DFT results

| Formula | Case | Functional | Remark | Result |
|---|---|---|---|---|
| Ga vacancy with added 2 H near the interface of Al2O3 on GaN(0001) | interface 1 (Al2O3 on Ga-polar GaN(0001)), 0.8 Å into the GaN | TASK | one site in one model; includes a wider rearrangement of the stack; the same calculation in HSE06 missed its lab check | (+5/+4) charge transition level above the VBM of GaN 0.19 eV; (+4/+3) charge transition level above the VBM of GaN 0.14 eV; (+3/0) charge transition level above the VBM of GaN 0.33 eV; (+3/-1) charge transition level above the VBM of GaN 0.36 eV |
| an N vacancy near the interface of Al2SiO5 on GaN(0001) | 6.1 Å into the GaN from interface 2, the N face, (000-1), of GaN against Al2SiO5, at a site bonded to 4 Ga | HISS | one site in one model; a metastable level in HSE06; not converged with the cell's size; an unsure charge correction; the same calculation in HSE06 missed its lab check | (+3/+2) charge transition level above the VBM of GaN 1.45 eV |
| a Si dangling bond (backed by three N) with added S near the interface of Si3N4 on the polar faces of GaN | 1.0 Å into the amorphous Si3N4 from interface 2, the N face, (000-1), of GaN against Si3N4 | HSE06 | one site in one model; a metastable level; a lower structure may be missing; the passivant also bonds to other atoms; its rebonding leaves an atom further out short of a bond; involves a charge at which the stack's own anions bond to each other; this method missed its lab check | (+1/0) charge transition level above the VBM of GaN 2.51 eV |
| Ga vacancy near the SiO2 interface on both polar faces of GaN | interface 1 (SiO2 on Ga-polar GaN(0001)), 3.3 Å into the GaN | r2SCAN | one site in one model; the same calculation in HSE06 missed its lab check | (0/-1) charge transition level above the VBM of GaN 0.60 eV; (-1/-2) charge transition level above the VBM of GaN 1.16 eV; (-2/-3) charge transition level above the VBM of GaN 1.68 eV |